Crystal	Functional	Remark	Result
HfO$_2$–La$_2$O$_3$–SiO$_2$–BaO glass (67.4 mol% HfO$_2$, 16.3 mol% La$_2$O$_3$, 9.3 mol% SiO$_2$, 7 mol% BaO)	r2SCAN	a learned potential made the glass	low-frequency dielectric constant 18.3
Hf$_{0.46}$Al$_{0.32}$Si$_{0.22}$O$_{1.27}$N$_{0.38}$ glass	r2SCAN with HSE06's shift	a learned potential made the glass	computed optical band gap E$_g$ from the Tauc plot 4.42 eV; n at 633 nm 1.995
Se$_{50}$Si$_{36}$S$_{14}$ glass	r2SCAN	a learned potential made the glass	low-frequency dielectric constant 5.88
amorphous Ge19Se43Te38	r2SCAN+rVV10	a learned potential made the glass	density ρ 4.804 g/cm³; Young's modulus 15.4 GPa; mean coordination number 2.41; mean bond length 2.517 angstrom; formation energy E$_f$ -0.0523 eV atom⁻¹
Al$_2$O$_3$–HfO$_2$–SiO$_2$ glass (30.7 mol% Al$_2$O$_3$, 37.9 mol% HfO$_2$, 31.4 mol% SiO$_2$)	r2SCAN with HSE06's shift	a learned potential made the glass	computed optical band gap E$_g$ from the Tauc plot 6.02 eV; n at 633 nm 1.774
Al$_{0.51}$Ca$_{0.27}$Ba$_{0.22}$O$_{0.5}$N$_{0.5}$ glass	r2SCAN with HSE06's shift	a learned potential made the glass	computed optical band gap E$_g$ from the Tauc plot 3.04 eV; n at 633 nm 2.019
amorphous Sn66W18Ge16 oxide	r2SCAN with HSE06's shift	a learned potential made the glass	computed optical band gap E$_g$ from the Tauc plot 3.39 eV; n at 633 nm 1.945
amorphous Ta56Si24Al20	r2SCAN	a learned potential made the glass	density ρ 11.37 g/cm³; mean coordination number 11.9; mean bond length 2.857 angstrom; formation energy E$_f$ -0.208 eV atom⁻¹
TiO$_2$-La$_2$O$_3$-HfO$_2$ glass (molar ratio 89.5:5.3:5.3)	r2SCAN with HSE06's shift	a learned potential made the glass	computed optical band gap E$_g$ from the Tauc plot 4.09 eV; n at 633 nm 2.367
La$_2$O$_3$-SiO$_2$ glass (molar ratio 66.7:33.3)	r2SCAN with HSE06's shift	a learned potential made the glass	computed optical band gap E$_g$ from the Tauc plot 5.27 eV; n at 633 nm 1.993
Ge$_{36}$As$_{34}$Te$_{30}$ glass	r2SCAN	a learned potential made the glass	low-frequency dielectric constant 25.4
amorphous Hf29In26Sn24Ga21 oxide	r2SCAN	a learned potential made the glass	low-frequency dielectric constant 15.8